When an O atom (bonded to 2 In and 2 Zn; 2.61 Å from the defect) at an O vacancy holding one H (charge -1; as H on metal; the missing O was bonded to 1 In and 3 Zn; nearest metals Zn at 1.3 Å, In at 2.0 Å, Zn at 2.1 Å, Zn at 2.3 Å and Zn at 3.1 Å) in indium zinc oxide (amorphous, 1 In per 3 Zn) is calculated with r²SCAN (remark: such values missed their lab check; a learned potential made the glass; it may ionize in a larger cell; metals trap two of the electrons, and in HSE06 such forms are almost never as stable as charge +1), the quadrupole coupling C_Q of ¹⁷O is -2.45 MHz and the field-gradient asymmetry η is 0.63.
We ran RPBE ΔSCF on r2SCAN+rVV10 geometries on a Cl atom (bonded to Al, and to Cu of the surface; Cl-Al 2.17 Å, Cl-surface Cu 2.56 Å; one of 2 alike) of intact adsorbed Al2Cl6 on bare Cu(111) slab (θ = 1.14 nm⁻²) (remark: not checked against measurements; partly dissociated, with a bond stretched by over 18%; at best metastable, as a reacted form is lower) and found that its core-level Cl 2p3/2 binding-energy shift (relative to Cl bonded to Al in gaseous Al2Cl6, after adding the adsorbate-free surface's work function) is -2.23 eV.
When an O atom (bonded to 4 In; 3.54 Å from the defect) at an O vacancy (charge 0; the missing O was bonded to 3 In; nearest metals In at 1.9 Å, In at 2.0 Å, In at 2.3 Å, In at 2.5 Å and In at 3.4 Å) in In2O3 with an amorphous structure is calculated with LAK on r2SCAN geometries (remark: such values missed their lab check; a learned potential made the glass; it may ionize in a larger cell; includes a lasting rearrangement of the glass), the quadrupole coupling C_Q of ¹⁷O is 2.45 MHz.
When the reaction O-H* + O-Zr(OH)3* → (O)2Zr(OH)2* + H2O (condensation; following O-H* + ZrCl4 → O-ZrCl3* + HCl and then O-ZrCl3* + H2O → O-ZrCl2(OH)* + HCl and then O-ZrCl2(OH)* + H2O → O-ZrCl(OH)2* + HCl and then O-ZrCl(OH)2* + H2O → O-Zr(OH)3* + HCl; the grafted Zr is bonded to one O and two OH of the surface) on (0001) surface of α-Al2O3, hydroxylated with 15.3 bridging OH per nm² (calculated in a cell of 1.37 square nanometers) is calculated with rev-vdW-DF2//r2SCAN+rVV10 (remark: not checked against measurements), the reaction energy (to the separated products) is 1.31 eV, the reaction energy (to the separated products, at the best site found) is 1.05 eV, the reaction energy (to the adsorbed products, before desorption) is 0.33 eV and the desorption energy of the gaseous product is 0.98 eV.
We ran r²SCAN on a complex of P on the Si site and Ti on the Si site in β-silicon nitride (space group P63/m, No. 176) (charge -2, C1 symmetry, atom: the defect's P, with 3 N as neighbours) and found that its on-site force constant (stiffest axis, with all other atoms held) is 34.2 eV/Å², its on-site force constant (middle axis, with all other atoms held) is 25.9 eV/Å² and its on-site force constant (softest axis, with all other atoms held) is 19.9 eV/Å².
When thermal ALD of Rh on Rh(100) from Rh(C2H4)2(acac), then B2H6 (doses: 10 Pa for 2 s then 100 Pa for 10 s, with 5 s purges, acac: acetylacetonate) is calculated with a mean-field microkinetic model on rev-vdW-DF2 (worse than guessing on published processes) (remark: this model missed its lab check; the model has no sink for the precursor's carbon, so any that stays limits growth; saturation is unsure, as dense layers rebuild the surface; no growth of Rh, with solid B favoured; that may be false, as this functional puts deposition too far uphill), the net Rh growth per cycle (100 °C) is 0.00 atoms/nm², the net Rh growth per cycle (200 °C) is 0.00 atoms/nm², the net Rh growth per cycle (300 °C) is 0.00 atoms/nm² and the net Rh growth per cycle (400 °C) is 0.00 atoms/nm².
We ran transition-state theory on rev-vdW-DF2 with r2SCAN+rVV10's prefactor on a single Al adatom on bare monoclinic ZrO2(-111) (remark: the same calculation in r2SCAN+rVV10 missed its lab check on barriers) and found that its rate per path of hopping in the easiest direction (25 °C) is 0.24 s⁻¹, its rate per path of hopping in the easiest direction (100 °C) is 130 s⁻¹, its rate per path of hopping in the easiest direction (250 °C) is 180000 s⁻¹ and its rate per path of hopping in the easiest direction (400 °C) is 1e+07 s⁻¹.
We ran PBEsol on rescaled r2SCAN geometries on F bound to the B vacancy in ZrB2 (zirconium diboride) (space group P6/mmm, No. 191) (F with 3 Zr and 4 B neighbors, incl. vacancy formation, μ_F from HF with H2 released, μ_B from pure B) (remark: not checked against measurements) and found that its solution energy (without zero-point energy) is 5.68 eV and its solution energy (with zero-point energy from r2SCAN) is 5.65 eV.
When an O atom (bonded to 3 In and 1 Zn; 2.61 Å from the defect) at an O vacancy (charge +2; the missing O was bonded to 2 In and 1 Zn; nearest metals Zn at 2.1 Å, In at 2.5 Å, In at 2.5 Å, Zn at 2.6 Å and In at 3.4 Å) in indium zinc oxide (amorphous, 5 In per 1 Zn) is calculated with HSE06 on r2SCAN geometries (remark: such values missed their lab check; a learned potential made the glass), the quadrupole coupling C_Q of ¹⁷O is 2.05 MHz.
When the fourth intermediate in the aqueous cleavage of the Si-O bond of Si(NH2)2(OH)-OSiH3 (a cluster model of silicon oxynitride) by HF with H3PO4 (3 further explicit waters, etchant at 1 mol/L, its parts already together, associative path; at this point: adduct) is calculated with B3LYP-D4/C-PCM, the Si-O distance (bond to the leaving group) is 1.775 Å, the Si-F distance (new bond) is 1.716 Å and the angle between the new bond and the bond to the leaving group is 178 degrees.
We ran r²SCAN on N substituting for Si at the 90° Shockley partial in Si (silicon) (space group Fd-3m, No. 227) (Burgers vector 1/6⟨112⟩, line along ⟨110⟩, glide plane (111), core structure: glide set, with the single-period reconstruction, one defect per 15.4 Å of line) (remark: this method missed its lab check; the clean core has a lower form, which was corrected for) and found that its binding energy to the dislocation (positive if they attract, charge 0) is 1.32 eV, its binding energy to the dislocation (positive if they attract, charge +1) is 1.28 eV and its binding energy to the dislocation (positive if they attract, charge -1) is 1.61 eV.
When B on the Zn site in ordered Mg0.5Zn0.5O (space group Pmc21, No. 26) (ordered alloy, under the most favorable growth conditions for the defect, Δμ_B = -2.01 eV and Δμ_Zn = 0 eV relative to the elemental phases) is calculated with r2SCAN with HSE06 band edges (remark: the host itself is unstable; the chemical potentials are unsure; not checked against measurements), the formation energy with Fermi level at valence band top (charge +1) is -1.55 eV and the formation energy with Fermi level in mid gap is 0.38 eV.